| Compound | Symmetry | System | Functional | Remark | Mean electron effective mass [m_e] |
|---|---|---|---|---|---|
| monoclinic CH₃F | P2₁/c, #14 | - | TASK | - | 1.24 |
| orthorhombic SrZrO₃ (strontium zirconium trioxide) | Pnma, #62 | +1% biaxial strain parallel to (100) | hybrid DFT (HSE06) | - | 0.64 |
| monoclinic C₂H₆Mg | P2₁/c, #14 | - | mBEEF | - | 0.49 |
| TiW2O8 | P-3m1 | - | r2SCAN+rVV10 | - | 0.88 |
| C4H21NO6 | P21/m | - | rVV10 | doubtful: the cell isn't fully relaxed | 0.86 |
| orthorhombic Ga₂BAs₃ | Cmc2₁, #36 | - | DFT (r2SCAN) | - | 0.29 |
| tetragonal LiGaSe₂ (lithium gallium diselenide) | P4̄m2, #115 | - | DFT-PBEsol | - | 0.16 |
| diboron trioxide-I | - | - | DFT (LDA) | - | 1.64 |